Calculated properties

Calculations on C2H6CdO6 (010) (P21/c) (top layer HO, then O) with r²SCAN+rVV10 yield an offset of occupied surface levels above the VB edge of 0.45 eV and a direction-averaged surface stress (tensile positive) of 0.5 N/m.
Calculations on NiB4O7 (100) (Cmcm) (top layer O, then B) with r²SCAN+U yield an offset of occupied surface levels above the VB edge of 0.89 eV and a direction-averaged surface stress (tensile positive) of 3.1 N/m.
With r²SCAN, we obtain for orthorhombic CaGeO3 perovskite (100) (top layer 2 O, then Ca) an offset of occupied surface levels above the VB edge of 0.48 eV and a direction-averaged surface stress (tensile positive) of 1.0 N/m.
With r²SCAN, we obtain for the (011) surface of Ti(CO3)2 (P21/c) (ending in O (out of CO) over C (out of CO) and O) an offset of occupied surface levels above the VB edge of 1.11 eV and a direction-averaged surface stress (tensile positive) of 0.2 N/m.
Calculations on Sr2BiInSe5 (010) (Cmc21) (top layer Se, then Se) with r²SCAN+rVV10 yield an offset of occupied surface levels above the VB edge of 0.32 eV and a direction-averaged surface stress (tensile positive) of 0.1 N/m.
Calculations on the (010) surface of BaNdSn2S6 (Pmc21) (ending in S over S and Ba) with r²SCAN (remark: 4f levels left out) yield an offset of occupied surface levels above the VB edge of 0.11 eV and a direction-averaged surface stress (tensile positive) of 0.6 N/m.
Calculations on the (100) surface of HP2-SiS2 (P21/c) (ending in half a plane of Si over 0.5 S (out of 2 S), 1.5 S (out of 2 S), half a plane of Si and S) with r²SCAN yield an offset of occupied surface levels above the VB edge of 0.20 eV and a direction-averaged surface stress (tensile positive) of 0.1 N/m.
Calculations on Al4SnO7 (210) (Pmn21) (top layer AlO3, then Al) with r²SCAN yield an offset of occupied surface levels above the VB edge of 0.36 eV, a depth of empty surface states below the conduction band minimum of 0.32 eV and a direction-averaged surface stress (tensile positive) of 0.3 N/m.
Calculations on La2SiO5 (001) (C2/c) (top layer La, then O) with r²SCAN yield an offset of occupied surface levels above the VB edge of 0.13 eV and a direction-averaged surface stress (tensile positive) of 0.3 N/m.
Calculations on SiO2 (001) (P-1) (top layer O, then Si) with r²SCAN yield an offset of occupied surface levels above the VB edge of 3.24 eV, a depth of empty surface states below the conduction band minimum of 0.58 eV and a direction-averaged surface stress (tensile positive) of -0.1 N/m.
With r²SCAN, we obtain for Sr3Hf2O7 (110) (Ccce) (top layer O (out of SrO2), then SrO (out of SrO2) and HfO) an offset of occupied surface levels above the VB edge of 0.35 eV, a depth of empty surface states below the conduction band minimum of 0.63 eV and a direction-averaged surface stress (tensile positive) of 0.3 N/m.
With r²SCAN+U, we obtain for Ba2CrO4 (100) (Pnma) (top layer Ba, then 3 O, Cr and BaO) an offset of occupied surface levels above the VB edge of 0.73 eV, a depth of empty surface states below the conduction band minimum of 0.13 eV and a direction-averaged surface stress (tensile positive) of 0.1 N/m.
With r²SCAN, we obtain for La2ScCrS6 (010) (P21/c) (top layer S, then S and La) an offset of occupied surface levels above the VB edge of 0.29 eV and a direction-averaged surface stress (tensile positive) of 0.4 N/m.
With r²SCAN, we obtain for LiAlSiO4·H2O (100) (Pna21) (top layer O, then H2O) an offset of occupied surface levels above the VB edge of 0.58 eV and a direction-averaged surface stress (tensile positive) of 0.0 N/m.
Calculations on the (001) surface of FeCr2Se4 (C2/m) (ending in Se over Cr) with r²SCAN yield an offset of occupied surface levels above the VB edge of 0.13 eV and a direction-averaged surface stress (tensile positive) of 1.0 N/m.
Calculations on KYO2 (10-14) (R-3m) (top layer O, then KY) with r²SCAN yield an offset of occupied surface levels above the VB edge of 0.26 eV and a direction-averaged surface stress (tensile positive) of 1.1 N/m.